First-principles data

Within ωB97M-V//ωB97X-D3(BJ), gaseous TiF(OH) (name: fluoro(hydroxo)titanium) is found to have a Ti 4s character of the orbital vacated on vertical ionization of 50 %, a Ti 3d character of the orbital vacated on vertical ionization of 44 % and an RMS radius of the vertically ionized orbital of 1.6 Å.